When a surface Ga atom (bonded to 3 As, and to O of the adsorbate; 0.6 Å below the adsorbate-free surface's top heavy atom) beside intact adsorbed acetylacetone (enol) on bare In0.5Ga0.5As(110) (coverage 0.69 per nm²) is calculated with r2SCAN+rVV10 (remark: the alloy is an ordered stand-in), the shortest Ga–As bond is 2.45 Å, the Ga-As bond length (max) is 2.47 Å and the length of the Ga-O bond to the adsorbed species is 2.08 Å.